First-principles data

PBEsol predicts that a neutral Si-on-Ge antisite (Si_{Ge}) (site 3 of 11) in Ge11Si (space group P1, #1) (36-atom host supercell) has a mean outward shift of the defect site's first shell of neighbours of -0.041 Å and a largest shift of a host atom of 0.042 Å. PBEsol predicts that a neutral Sc vacancy (site 1 of 2) in Sc3Al2N5 (space group R-3m) (40-atom cell) has a mean outward shift of the defect site's first shell of neighbours of 0.093 Å and a largest shift of a host atom of 0.103 Å.